Simulation summary

trigonal scandium hafnium nitride ScHf2N3 in P-3m1, trigonal was studied in HSE06, where its calculated band gap equals 0.00 eV. Within HSE06+D3, triclinic C12H10Cl2ZnN2O4 in P-1, triclinic (uniaxially strained by +3% along [100], zero transverse strain) is found to have an average nearest-neighbour interatomic distance of 1.254 angstrom, a distance from oxygen to the closest atom in its first coordination shell of 1.013 angstrom and a longest O–X distance (X = first-shell neighbor) of 1.235 angstrom. monoclinic zirconium tin sulfide Zr4SnS10 in C2/m, monoclinic was studied in r²SCAN+D3(BJ), where its E_form equals -1.59 eV/atom. Within SevenNet-l3i5 (machine-learned potential), tetragonal intermetallic HfMnRhFe in P4/nmm, tetragonal is found to have an energy relative to the ordered F-43m structure of 16.99 meV atom⁻¹. tetragonal palladium copper germanide Pd4Cu3Ge in I4/mmm, tetragonal (+2.4% (001) biaxial strain) was studied in PBEsol, where its volume equals 13.6 Å³/atom. NiMnO2F2 in Cmmm was studied in rVV10 (remark: not the ground state; without LO-TO splitting), where its maximum zone-center phonon frequency (no LO-TO splitting) equals 631 cm⁻¹. Within CHGNet 0.3.0 (machine-learned potential), rock-salt CdTe in Fm-3m (+1.6% uniaxial strain along [001]) is found to have a strain energy of 0.124 meV atom⁻¹ and a uniaxial normal stress (compression negative) of -0.017 GPa. Within r2SCAN, Ti4RuCo4Ni in P4/mmm (+1.5% biaxial strain in the (001) plane, other dimensions held) is found to have an average nearest-neighbour interatomic distance of 2.531 angstrom, a distance from ruthenium to the closest atom in its first coordination shell of 2.662 angstrom and a longest Ru–X distance (X = first-shell neighbor) of 3.060 angstrom. orthorhombic cobalt iron bismuth oxide CoFeBi2O8 in Cmmm, orthorhombic (+0.75% (100) biaxial strain) was studied in r2SCAN, where its DOS within ~0.4 eV of E_F equals 0.214 states/eV per atom, its degree of spin polarisation around E_F equals -13.42 %, its highest spin moment of any atom equals 2.181 Bohr magnetons, its strain energy equals 1.230 meV atom⁻¹ and its average in-plane stress (σ_xx + σ_yy)/2 (tensile > 0) equals 2.644 GPa. rock salt InAs was studied in LDA, where its DOS within ~0.2 eV of E_F equals 0.550 states/eV per atom and its average Fermi velocity equals 8.704 10⁵ m/s. Within r2SCAN, tetragonal intermetallic YRu4Pb6 in I-42m, tetragonal (in the unit cell of YRu4Sn6) is found to have an average nearest-neighbour interatomic distance of 2.658 angstrom and an average Pb-site bond length (4 nearest neighbors) of 2.689 angstrom. Within HLE17, monoclinic Sb2STe2 in P2/m, monoclinic (under uniaxial strain of +1% in the [010] direction) is found to have a median optical transition energy of 2.050 eV.